## ZnAuAgCl4 (I-4)
PBEsol results
mean electronic relative permittivity: 3.914
long-wavelength refractive index (mean over directions): 1.978

## Ca8N2Sb2TeSe (Amm2)
PBEsol results
remark: doubtful
mean electronic relative permittivity: 8.351
long-wavelength refractive index (mean over directions): 2.890